rVV10 run on Zr5PbSe8 (space group No. 12) finished: formation enthalpy = -1.07 eV/atom
PET-MAD-S 1.6 (machine-learned potential) run on Ag2CdSiS3Te (space group No. 8), (001)-plane biaxial strain: +0.8% finished: V/N = 24.2 Å3/atom
EAM (force field) run on Co7Cu (space group Fm-3m) finished: G_Hill = 61.10 GPa, modulus of elasticity (Hill average) = 163.9 GPa, C11 = 211.2 GPa, C12 = 152.2 GPa, C44 = 99.11 GPa, Hill-averaged Poisson ratio = 0.341
r²SCAN+D3(BJ) run on NbSn2Se6 (space group No. 12), 1 GPa finished: maximum first-shell Nb–neighbour separation r_max = 2.618 Å, volume change = -3.056 %
BLYP+D3 run on Sr2CaNSb (space group No. 74) (remark: doubtful: the gap is so narrow that the bands may be inverted) finished: electron band mass = 0.13 mₑ
DFT (r2SCAN) run on Sc5SiTe4 (space group No. 87), (001)-plane biaxial strain: +4.5% finished: D(E) averaged from about 0.2 eV below to about 0.2 eV above EF = 0.621 states/eV per atom, strain energy = 33.93 meV atom⁻¹, average of the two in-plane principal stresses (tension taken as positive) = 4.183 GPa
DFT (r2SCAN) run on KAgHgS2 (space group No. 12), (010)-plane biaxial strain: +3%, cell clamped out of plane finished: electron band mass = 0.23 mₑ
DFT (PBEsol) run on Hf5MoNi4 (space group No. 123) finished: formation enthalpy = -0.34 eV/atom